First-principles data

[PET-OMat-S (machine-learned potential)] B4N3P in P3m1: K_0 = 259 GPa